Calculated properties

K2TlPO4 (Imm2), (100) surface, 8.5 Å film; DFT-PBEsol; computed E<sub>g</sub>^dir: 2.314 eV
Sc2GaAl5N8 (Cm), neutral Al vacancy (site 4 of 4), 64-atom cell; mBEEF; total spin magnetic moment of the cell: 2.999 Bohr magnetons; maximum local spin moment: 0.558 Bohr magnetons